| Compound | Symmetry | Case | Method | Remark | Result |
|---|---|---|---|---|---|
| fluorinated monoclinic ZrO2(-111), with 18.0 F per nm² | - | etch step *ZrF4 + *O + HF(g) + HF(g) → *ZrF4-F + *O-H + HF(g) (HF splitting its H-F bond over ZrF4 and O, with a second HF as the proton's relay), at a site with one Zr that starts bonded to O at 1.97, O at 1.99, O at 2.24, F at 2.02, F at 2.07, F at 2.16 and F at 2.36 Å, 1.33 nm² cell | transition-state theory on r²SCAN+rVV10 | not checked against measurements; the products lie above the transition state; the surface is metastable, as it has a lower form | log10 of the rate constant of crossing the barrier in s⁻¹ (from the adsorbed state, 25 °C) -6.4; log10 of the rate constant of crossing the barrier in s⁻¹ (from the adsorbed state, 250 °C) 1.6; log10 of the rate constant of crossing the barrier in s⁻¹ (from the adsorbed state, 600 °C) 5.8 |
| interstitial Cl in non-crystalline InGaZnO4 | - | at a site where it rests at charge -1 as a chloride ion, with Cl bonded to In at 2.65 Å, Zn at 2.75 Å, Zn at 2.75 Å, In at 2.95 Å, Fermi level at the conduction band minimum, against ½Cl2 | HSE06 (relaxed in HSE06) | a learned potential made the glass; not checked against measurements; one site in one model | formation energy (charge -1) -0.90 eV |
| step with initial state cyclo[C(C(C)(CH3))CHCHC(CH2)CHCH]* and final state cyclo[C(C(C)(CH3))CHCC(CH2)CHCH]* + H* on Ru (0001) | - | - | harmonic transition-state theory on rev-vdW-DF2 | this method missed its lab check on barriers | log10 of the forward rate constant in s⁻¹ (200 °C) 5.5; log10 of the forward rate constant in s⁻¹ (300 °C) 6.9; log10 of the forward rate constant in s⁻¹ (400 °C) 7.9; log10 of the backward rate constant in s⁻¹ (300 °C, per site at unit coverages) 8.1 |
| aqueous Al(OH)2(H2O)-NHAl(OH)2(H2O) + F⁻ reaction (Al–N cleavage, AlN cluster model) | - | pathway with the entering group first bound to the metal, at 1 M etchant with 3 more explicit waters | PBE0-D3(BJ)/SMD//B3LYP-D4 | this method missed its lab check; the change with temperature is unreliable; the metal has fewer neighbors than in many solids, so may react far more easily than its film; the metal may hold too few waters; ωB97M-V's barriers on metals are below measured ones; forms with a further bridge, which can be much lower, were left out | log10 of the Eyring rate per bond in s⁻¹ (80 °C, 1 mol/L of etchant) 4.6 |
| amorphous indium gallium zinc oxide with an atomic ratio of In:Ga:Zn = 3:1:2 | - | In atom (bonded to 5 O; 2.57 Å from the defect) at interstitial H (charge +1; as a hydroxyl; nearest metals Zn at 2.3 Å, Zn at 2.3 Å, In at 2.6 Å, In at 2.9 Å and In at 3.0 Å) | r2SCAN | not checked against measurements; a learned potential made the glass; without the cell's charged background, about 0.2 eV higher per unit of positive charge; with the core hole its sign may differ | initial-state In 1s binding-energy shift (relative to its element's mean in the defect-free film) 0.23 eV; initial-state In 1s binding-energy shift (relative to the same atom without the defect) 0.25 eV |
| surface-hydroxylated α-Al2O3(0001) with bridge-bonded OH at an areal density of 15.3 nm⁻² | - | band of the symmetric Mo-F stretch of F bonded to Mo (mixed with the bend of OH bonded to two Al; one mode per cell) at the reacting site after the step O-H* + O-MoF5* → (O)2MoF4* + HF (earlier: MoF6 binds at O-H and loses F as HF), in-plane cell area of 1.4 nm² | rev-vdW-DF2 | not checked against measurements; the product may have lower forms; less sure, as it couples to atoms that were held | infrared intensity (per cell, field normal to the surface) 41 km/mol |
| the reaction CH3C(O)N* → CH2C(O)N* + H* on Cu(111) | - | - | r²SCAN+rVV10//rev-vdW-DF2 | the same calculation in rev-vdW-DF2 missed its lab check | activation barrier from the adsorbed reactant 1.79 eV |
| hcp Ru(0001) / fluorite PtAl2(110) junction | - | listed bottom to top, 15:4 surface-cell match, strain ≤ 1.5%, close-packed rows parallel | r2SCAN | this method missed its lab check; an idealized interface; a lower structure may exist | work of adhesion (between the lower Ru and the upper PtAl2) 3.87 J/m² |
| niobium trisulfide-HP | P21/m | r²SCAN geometry, b < a < c setting | LAK + Boltzmann transport with a constant mean free path | not checked against measurements; without dispersion, so weakly bound layers or chains may lie too far apart | transverse orbital magnetoresistance Δρ/ρ (averaged over three axes, with field times mean free path at 100 T nm) 2.2 %; transverse orbital magnetoresistance Δρ/ρ (averaged over three axes, with field times mean free path at 1000 T nm) 140 %; longitudinal orbital magnetoresistance Δρ/ρ (averaged over three axes, with field times mean free path at 100 T nm) 1.2 %; longitudinal orbital magnetoresistance Δρ/ρ (averaged over three axes, with field times mean free path at 1000 T nm) 36 % |
| an isolated pair of neutral Zn and Ge atoms | - | lowest electronic state found, relative to the separate atoms | scalar-relativistic PBE0 | not checked against measurements | interaction energy (1.2 Å apart) 39.48 eV; interaction energy (1.3 Å apart) 25.13 eV; interaction energy (1.4 Å apart) 16.03 eV; interaction energy (1.5 Å apart) 10.12 eV; interaction energy (1.6 Å apart) 6.218 eV; interaction energy (1.8 Å apart) 1.912 eV |
| MoCl adsorbed on Mo(110) with an I precoverage of 6.2 nm⁻² | - | in-plane cell area 1.12 nm² | rev-vdW-DF2 | - | net Bader charge on the adsorbate -0.06 e; work function change on adsorption 0.38 eV; highest harmonic wavenumber of the adsorbate 333 cm-1 |
| intralayer Pd interstitial in free-standing monolayer 2H-WSe2 | - | - | rev-vdW-DF2 | - | most stable charge with Fermi level in mid gap 0.00 e |